| crystal | space group | case | theory | remark | total magnetic moment per cell [μ_B] | largest local magnetic moment (spin contribution) [μ_B] |
|---|---|---|---|---|---|---|
| frankdicksonite (BaF₂) | - | Cs_Ba center, 1 in every 8 substituted | DFT (PBEsol) | - | 1 | 0.081 |
| ordered Ga₀.₂₅Al₁.₇₅NP | Cm, #8 | Vac_N[0] center (site 1 of 4), 48-atom simulation cell | DFT (PBEsol) | doubtful: the moment doesn't fit the electron count, so bands are partly filled on this k-mesh | 0.813 | 0.036 |
| Pb4Se3Te | P4/mmm | Bi substituting for Te, 1 in 4 | MS1 | doubtful: the moment doesn't fit the electron count, so bands are partly filled on this k-mesh | 0.557 | 0.089 |
| RhF₃ | Fd-3m, #227 | O_F center, with 4.17% oxygen | DFT (PBEsol) | - | 1 | 0.363 |
| MgMnIn₄Se₈ | R3m, #160 | Bi_Se center (next to 3 In and 1 Mg), 1 in every 16 substituted | HSE12s | not the ground state | 9.266 | 4.675 |
| Ba₃Rh₂BiO₉ | P-3m1, #164 | Vac_Rh[0] center, 30-atom simulation cell | TM | doubtful: the moment doesn't fit the electron count, so bands are partly filled on this k-mesh | 6.786 | 1.338 |
| wurtzite-stannite Cu₂ZnGeS₄ | - | Br_S center (site 2 of 3), 1 in every 16 substituted | r2SCAN+D3(BJ) | - | 1 | 0.206 |
| ordered AlP₀.₅As₀.₅ | Pca2₁, #29 | Vac_P[0] center, 32-atom simulation cell | DFT (PBEsol) | doubtful | 0.172 | 0.017 |